Calculated properties

atomic H adsorbed on Ru(10-15) precovered with 1.8 dmbd per nm², 1.69 nm² cell, dmbd: 2,3-dimethylbutadiene
functional: r2SCAN+rVV10//rev-vdW-DF2
remark: the same calculation in rev-vdW-DF2 missed its lab check on clean surfaces
ΔE<sub>form</sub>, H<sub>2</sub>(g) reference: -0.77 eV

H adatom on the Mo(321) surface with an initial Cl areal density of 7.2 nm⁻², lateral cell area: 1.11 nm²
functional: rev-vdW-DF2
remark: this method missed its lab check on clean surfaces
ΔE<sub>form</sub>, H<sub>2</sub>(g) reference: -0.61 eV
adsorption energy relative to that on the clean surface (positive = destabilized): 0.16 eV